Simulation summary

[HISS] Ag3SbO4 (P-43n): bulk modulus B0 = 74 GPa
[PET-OMat-S (machine-learned potential)] Al4PN3 (Pm-3m): bulk modulus B0 = 173 GPa
[SevenNet-0+D3(BJ) (machine-learned potential)] Ga3InTeSe2S (Cm): bulk modulus B0 = 27 GPa
[PBEsol] Ti3N (P6322): bulk modulus B0 = 169 GPa
[PBEsol] HfNbVN3 (P312): bulk modulus B0 = 292 GPa
[PBEsol] beta-TaNO (P21/c): bulk modulus B0 = 291 GPa
[PBEsol] YRhSi (P4/nmm): bulk modulus B0 = 118 GPa
[PET-OMat-S (machine-learned potential)] Zr5HfN6 (P4/mmm): bulk modulus B0 = 239 GPa
[PBEsol] AlMg2Li3Y3La3 (Imm2): bulk modulus B0 = 37 GPa
[r²SCAN] Ga4Pb3BaO10 (P1): bulk modulus B0 = 66 GPa
[BEEF-vdW] PdPtTa2 (Cmmm): bulk modulus B0 = 218 GPa
[PBEsol] In3AlMg2O8 (R-3m): bulk modulus B0 = 148 GPa